DFT results

S at the Σ3 (111)[1-10] symmetric tilt grain boundary in bcc Mo, interstitial, 2.91 solute atoms per nm² / PBEsol + Landauer transport (remark: the same calculation in r2SCAN missed its lab check on pure metals' clean boundaries; may not be converged) / increase in resistance-area product over the clean boundary: 0.175 fΩ m² / area-normalized resistance: 0.947 fΩ m² / R̄: 54.2 % / area-normalised Landauer conductance, G/A: 0.5728 ×10¹⁵ S/m²
fcc Cu Σ5 (210)[001] symmetric tilt grain boundary with N segregant, interstitial segregant, 3.5 atoms/nm² of boundary / LAK + Landauer transport (remark: the same calculation in r2SCAN missed its lab check on pure metals' clean boundaries; the solute changed the boundary's structure) / increase in resistance-area product over the clean boundary: 0.562 fΩ m² / area-normalized resistance: 0.708 fΩ m² / R̄: 45.0 % / area-normalised Landauer conductance, G/A: 0.6351 ×10¹⁵ S/m²